Simulation summary

crystal, space group, case, theory, calculated bandgap energy [eV]
beta-SrGeP₂O₈, -, uniaxially strained by -0.5% along [010], DFT-PBEsol, 4.37
pyrite-type platinum pernitride, -, -, hybrid DFT (HSE06), 2.67
Cd-Co compound Cd₄Co, I4/m, -, DFT-PBEsol, 0.00
ZnTiN2, I-42d, "+4.5% biaxial strain in the (001) plane, other dimensions held", SG4, 1.78